Simulation summary

compound; space group; system; functional; remark; result
tetragonal Al2Cu2HfPd2Zr; P-4m2; Zn substituting for Al (Zn_Al) (site 1 of 2), 1 out of 8; HSE06; doubtful: it includes the strain energy of another functional's geometry; substitution energy 0.9 eV
triclinic HfSSe3Sn; P1; Sb substituting for Se (Sb_Se) (site 2 of 3), 1 out of 18; rVV10; -; "lattice constant a 6.681 Å; lattice constant b 7.242 Å; lattice constant c 7.185 Å; change in volume per atom 2.240 %"